DFT results

HSE06 predicts that interstitial Ni in α-Al2O3 (R-3c) (remark: a lower state may be missing; less sure for a partly filled d or f shell; the host's gap may be too narrow; this method missed its lab check) has a (2−/0) level relative to the valence band maximum of 7.39 eV and a (2−/0) level's depth below the conduction band minimum of 0.72 eV. DD-RSH-CAM gives Pd on Ge's site in diamond-cubic Ge (Fd-3m) (remark: an unsure finite-size correction; spin-orbit coupling matters here, and is left out; less sure for a partly filled d or f shell; this method missed its lab check) a (−/0) level relative to the valence band maximum of 0.46 eV and a (−/0) level's depth below the conduction band minimum of 0.26 eV. DD-RSH-CAM + a hydrogenic model with r2SCAN's band mass predicts that a Na interstitial defect in Zn2SnO4 (zinc orthostannate) (P4122, no. 91) (remark: a lower state may be missing; the host's gap may be too wide; this method missed its lab check) has a (0/+) level relative to the valence band maximum of 4.75 eV and a (0/+) level's depth below the conduction band minimum of 0.03 eV. r2SCAN with HSE06 band edges predicts that Mo at the Y position in rhombohedral yttrium oxyfluoride (remark: less sure for a partly filled d or f shell; the host's gap may be too narrow) has a (−/0) level relative to the valence band maximum of 4.93 eV, a (−/0) level's depth below the conduction band minimum of 1.71 eV, a (2−/−) level relative to the valence band maximum of 5.41 eV and a (2−/−) level's depth below the conduction band minimum of 1.23 eV. DD-RSH-CAM predicts that Cl at the O position in tetragonal zirconia (remark: this method missed its lab check) has a (−/+) level relative to the valence band maximum of 5.83 eV and a (−/+) level's depth below the conduction band minimum of 0.84 eV. HSE06 + a hydrogenic model with r2SCAN's band mass gives a Pt interstitial defect in c-indium oxide (remark: a lower state may be missing; spin-orbit coupling matters here, and is left out; less sure for a partly filled d or f shell; the host's gap may be too narrow; this method missed its lab check) a (+/2+) level relative to the valence band maximum of 2.51 eV, a (+/2+) level's depth below the conduction band minimum of 0.10 eV, a (0/+) level relative to the valence band maximum of 2.58 eV and a (0/+) level's depth below the conduction band minimum of 0.03 eV. HSE06 gives a Ni interstitial defect in zinc blende boron phosphide (remark: a lower state may be missing; less sure for a partly filled d or f shell; this method missed its lab check) a (0/+) level relative to the valence band maximum of 0.24 eV and a (0/+) level's depth below the conduction band minimum of 1.72 eV. DD-RSH-CAM + a hydrogenic model with r2SCAN's band mass gives interstitial Al in zinc-blende ZnSe (F-43m) (remark: a lower state may be missing; the guest may have taken a host atom's site; this method missed its lab check) a (0/+) level relative to the valence band maximum of 3.06 eV and a (0/+) level's depth below the conduction band minimum of 0.02 eV.